{"compound": "MgNi2Sn", "space_group": "Fm-3m", "method": "r²SCAN + spin-orbit coupling", "remark": "not checked against measurements", "squared Drude plasma energy [eV²]": 42.1}
{"compound": "polar orthorhombic (Pca21) HfO2 with Be on 3.12% of the cation sites and compensating vacancies on 1.56% of the O sites", "system": "stress-free, one quasi-random Hf31BeO63 cell, uniform polarization reversal with oxygen crossing the cation planes, through Pbcm", "method": "DFT-PBEsol", "remark": "the same calculation in r2SCAN+rVV10 missed its lab check; real films switch at far lower fields", "theoretical intrinsic coercivity from the steepest slope of the polarization-reversal path, forward [MV/cm]": 24.9, "Ec,int from the path's maximum slope, backward direction [MV/cm]": 17.5}
{"compound": "Cl on O's site in amorphous In-Ga-Zn oxide (In:Ga:Zn = 1:3:2)", "system": "at an O site originally bonded to Ga at 1.82 Å, Ga at 1.88 Å, Zn at 1.94 Å, Fermi level at the conduction band minimum, against ½Cl2 and ½O2", "method": "DFT-r2SCAN", "remark": "a learned potential made the glass; not checked against measurements; one site in one model", "formation energy of the defect in the +1 charge state [eV]": 1.96}
{"compound": "the sublimation 1/3 Al3(OMe)3Cl6(s) → AlCCl2H3O(g)", "system": "molecular crystal, space group P21/c, 4 formula units per primitive cell", "method": "rev-vdW-DF2", "remark": "this method missed its lab check on differences between like compounds; this functional's sublimation energies depend on the pseudopotentials", "magnitude of the static lattice energy (vibrations neglected) [kJ/mol]": 195.5, "ΔH_subl at T = 298 K [kJ/mol]": 189.1}
{"compound": "α-Al2O3", "space_group": "R-3c", "system": "C on Al's site next to N on O's site, charge +1, spin 1/2, about C1 symmetry, nucleus: N with 1 C at 1.33 Å and 2 Al at 2.05 to 2.13 Å, part of the defect and with the most spin", "method": "r²SCAN on HSE06 geometries", "remark": "this charge is never the stable one", "quadrupolar coupling constant CQ for nitrogen-14 [MHz]": -3.83, "local spin population from Voronoi analysis [electrons]": 0.576}
{"compound": "diamond-cubic Ge", "space_group": "No. 227", "system": "substitutional bromine", "method": "r²SCAN with HSE06 band edges", "remark": "an unsure finite-size correction; this method missed its lab check on levels", "E_ZPL (hole capture, initial charge 0) [eV]": 0.41, "dFC (hole capture, initial charge state 0) [eV]": 0.21, "mean phonon energy Eph for capture of a hole by the 0 charge state [meV]": 14, "classical barrier for nonradiative hole capture in charge state 0 [eV]": 0.04}
{"compound": "Zr in place of one Mo atom 1.1 Å below the Si-terminated tetragonal MoSi2(112) surface", "method": "rev-vdW-DF2", "remark": "this method missed its lab check on pure metals", "Zr_Mo defect formation energy with chemical potentials from solid Zr and solid Mo [eV]": 0.19, "ΔE_seg (this site minus the equivalent site at 5.0 Å depth) [eV]": -0.86}
{"compound": "non-crystalline In-Ga oxide of metal composition In:Ga = 3:1", "system": "Ga atom (bonded to 4 O; to 5 O without the defect; 3.62 Å from the defect) at an O vacancy (charge 0; the missing O was bonded to 4 In; nearest metals In at 1.8 Å, In at 2.2 Å, In at 2.3 Å, In at 2.4 Å and Ga at 3.6 Å)", "method": "DFT-r2SCAN", "remark": "not checked against measurements; a learned potential made the glass; with the core hole its sign may differ", "initial-state gallium 1s core-electron binding energy minus its mean value in the film without defects [eV]": 0.38, "Ga 1s binding energy shift in the initial-state approximation, relative to the same atom without the defect [eV]": 0.18}
{"compound": "Si-I", "system": "vacancy, overall spin moment 0 μB when the defect charge is 0, 1 μB when it is -1", "method": "DD-r²SCAN", "remark": "the spin is unsure; a lower electronic state was found; such values missed their lab check", "emission FWHM at 0 K for electron capture in charge state 0 [eV]": 0.13, "emission linewidth at 0 K for hole capture by the -1 charge state [eV]": 0.10}
{"compound": "Hf0.5Zr0.5O2:Cr (Pca2₁, 6.25% cation-site substitution, 1.56% of O sites vacant for charge balance)", "system": "fully relaxed, one Hf15Zr15Cr2O63 SQS, uniform switching through the tetragonal P4_2/nmc structure", "method": "DFT (LDA)", "remark": "not checked against measurements; the tetragonal structure is distorted", "switching barrier Eb [meV per formula unit]": 74.2, "E_reversed − E_initial (dopants fixed in place) [meV per formula unit]": 29.6, "half of the polarisation reversal 2P_s along the c-axis [μC/cm²]": 51.0}
{"compound": "HfF4(100) with a single HfF4 unit added", "system": "reaction Hf* + 4 F* + 2 PMe3(g) → HfF4(PMe3)2(g) at the added Hf atom (originally bonded to 6 F), 1.52 nm² surface cell", "method": "HSE06-D3(BJ)//r²SCAN+rVV10", "remark": "not checked against measurements", "net reaction energy per atom removed [eV]": -0.04}
{"compound": "Hacac adsorbed on Al-terminated RuAl(100)", "system": "Hacac: acetylacetone (enol)", "method": "optB88-vdW//rev-vdW-DF2", "remark": "the same calculation in rev-vdW-DF2 missed its lab check on binding energies; some starts fell apart, so it may be short-lived", "ΔG_ads (harmonic approximation, 200 °C, 10 Pa) [eV]": -1.26, "ΔG_ads (harmonic approximation, 300 °C, 10 Pa) [eV]": -0.94, "ΔG_ads (harmonic approximation, 400 °C, 10 Pa) [eV]": -0.63}
{"compound": "the gas-phase dissociative ionization e⁻ + OH → O⁺ + H + 2 e⁻", "method": "B2GP-PLYP-D3(BJ)//ωB97X-D3(BJ)", "remark": "not checked against measurements", "Eth (thermochemical, 0 K) [eV]": 17.92}
{"compound": "reaction Ti(cyclo[CCHCHCHCH])(CH3)2(Cp)* → Ti(CH3)2(Cp)* + cyclo[CCHCHCHCH]* on Si-terminated C54-TiSi2(111)", "method": "RPBE//rev-vdW-DF2", "remark": "this method puts whole depositions too far uphill; the surface itself rearranges", "reaction energy with each species adsorbed separately [eV]": 0.60}
{"compound": "aqueous [In(CH2N5)(CH3N5)(OH)(H2O)3]⁺", "system": "octahedral, singlet, ligand bound by 2 ring N, protonated at ring N; ligand, in any protonation state: 5-aminotetrazolate", "method": "ωB97M-V/SMD//B3LYP-D4 with 12 explicit outer waters", "total charge on the outer waters from IAO population analysis [e]": 0.22}
{"compound": "Ta2Co", "space_group": "No. 140", "system": "after r2SCAN structural relaxation", "method": "DFT-r2SCAN", "Sharvin conductance per unit area through the (001) plane [×10¹⁵ S/m²]": 0.587, "Sharvin conductance per unit area through the (100) plane [×10¹⁵ S/m²]": 0.592, "Sharvin conductance per unit area through the (110) plane [×10¹⁵ S/m²]": 0.597, "Sharvin conductance per unit area through the (101) plane [×10¹⁵ S/m²]": 0.602, "Sharvin conductance per unit area through the (111) plane [×10¹⁵ S/m²]": 0.616}
{"compound": "gas-phase electron-impact dissociative ionization e + PH(SiH3) → PH⁺ + SiH3 + 2e", "method": "B2GP-PLYP-D3(BJ)//ωB97X-D3(BJ)", "remark": "not checked against measurements", "Eth (thermochemical, 0 K) [eV]": 12.84}
{"compound": "gas-phase reaction GeCl3(OMe) → GeHCl3 + HCHO", "method": "CCSD(T)//PBE0-D3(BJ)", "remark": "not checked against measurements", "ΔH‡_298K for a single step [kJ/mol]": 301.0}
{"compound": "the gas-phase dissociative electron attachment e⁻ + Y(SiH3)Cl2 → Y(SiH3)Cl⁻ + Cl", "method": "ωB97M-V//ωB97X-D3(BJ)", "remark": "not checked against measurements", "Eth (thermochemical, 0 K) [eV]": 3.89}
{"compound": "hydrogen interstitial defect in amorphous In-Ga-Zn oxide of metal composition In:Ga:Zn = 2:1:1", "system": "171-atom supercell, sample 5", "method": "HSE06 (relaxed in HSE06)", "remark": "a learned potential made the glass; not checked against measurements; the RPA puts such levels lower in energy", "Ec − E(+1/-1) between the ground-state sites of the two charge states (q = -1: hydride only) [eV]": -1.06, "depth of the thermodynamic transition level ε(+1/-1) below the CBM, using the most stable site for each charge [eV]": -0.71}
{"compound": "dmbd adsorbed on Ru(10-11)", "system": "dmbd: 2,3-dimethylbutadiene", "method": "detailed balance with unit sticking on optB88-vdW//rev-vdW-DF2", "remark": "the same calculation in rev-vdW-DF2 missed its lab check on binding energies", "log10 of the thermal desorption rate constant k_des in s⁻¹ at 200 °C": -9.3, "log10 of the thermal desorption rate constant k_des in s⁻¹ at 300 °C": -4.4, "log10 of the thermal desorption rate constant k_des in s⁻¹ at 400 °C": -1.1}
{"compound": "the reaction Al(CH2CHCH2)(CH3)2* → Al(CH2CHCH2)(CH3)* + CH3* on Al/Co-terminated CoAl(110)", "method": "rev-vdW-DF2", "remark": "this method puts whole depositions too far uphill; a bond is so stretched that an adsorbate may be little more than its pieces", "reaction energy with each species adsorbed separately [eV]": -0.48}
{"compound": "C", "space_group": "No. 227", "system": "substitutional As solute on the C site at a coherent (111) twin boundary, charge state 0, with its electron or hole retained, as under heavy doping", "method": "PBEsol on r²SCAN geometries", "remark": "not checked against measurements", "segregation energy at the site closest to the fault plane (negative = bound) [eV]": -0.153}
{"compound": "non-crystalline InGaZnO4", "system": "Ga atom (bonded to 4 O; 2.17 Å from the defect) at an O vacancy (charge +2; the missing O was bonded to 2 Ga and 1 Zn; nearest metals Zn at 1.8 Å, Ga at 2.2 Å, Ga at 2.3 Å, Zn at 2.9 Å and Zn at 3.4 Å)", "method": "DFT-r2SCAN", "remark": "not checked against measurements; a learned potential made the glass; without the cell's charged background, about 0.2 eV higher per unit of positive charge; with the core hole its sign may differ", "initial-state gallium 1s core-electron binding energy minus its mean value in the film without defects [eV]": -0.04, "Ga 1s binding energy shift in the initial-state approximation, relative to the same atom without the defect [eV]": -0.18}